DFT results

## rhombohedral aluminium carbide, +3% biaxial strain in the (0001) plane
DFT (PBEsol) results
hole mass (harmonic mean over directions): 0.662 m_e

## Cl₆Cs₂RbY (Fm3̄m, No. 225)
GLLB-SC results
remark: doubtful
hole mass (harmonic mean over directions): 3.800 m_e

## AgLiO₆Ta₂ (R3, No. 146), -1% biaxial strain in the (0001) plane
DFT (PBEsol) results
remark: doubtful
hole mass (harmonic mean over directions): 1.767 m_e

## GeO₂Pb (P4/nmm, No. 129)
WC results
remark: doubtful
hole mass (harmonic mean over directions): 1.016 m_e

## Na₃PS₂Se₂ (Fmm2, No. 42)
DFT (PBE) results
hole mass (harmonic mean over directions): 0.818 m_e
shear modulus (Hill average): 10.65 GPa
Young's modulus (Hill average): 27.30 GPa

## LaTaO4 (Cmc21), +0.5% biaxial strain in the (001) plane
DFT-LDA results
remark: doubtful
hole mass (harmonic mean over directions): 2.341 m_e

## In₂N₇Sc₅ (I4/mmm, No. 139), +1% biaxial strain in the (110) plane
r2SCAN meta-GGA results
remark: doubtful
hole mass (harmonic mean over directions): 0.401 m_e

## ScAlO3 (R3m), +1% uniaxial strain along [11-20]
DFT (PBEsol) results
hole mass (harmonic mean over directions): 0.876 m_e
energy relative to the unstrained cell: 0.634 meV/atom
uniaxial stress, positive in tension: 2.101 GPa